Calculated properties

The (110) facet of Ca2PdAu (Fm-3m, #225) (12.5 Å slab) was studied in DFT-LDA (remark: doubtful: it includes the strain energy of another functional's geometry), where its surface energy equals 0.8 J/m².